Simulation summary

According to rev-vdW-DF2, the elementary step *H2O + *O → 2 *OH over Ru(10-15) (remark: not checked against measurements) has a ΔE_rxn (species adsorbed separately) of -0.44 eV.

According to optB88-vdW//rev-vdW-DF2, the reaction Mo((CH3)3CN)2Cl2* → Mo((CH3)3CN)Cl2* + (CH3)3CN* on Mo(110) (remark: this method puts whole depositions too far uphill; a bond is so stretched that an adsorbate may be little more than its pieces) has a ΔE_rxn (species adsorbed separately) of -0.44 eV.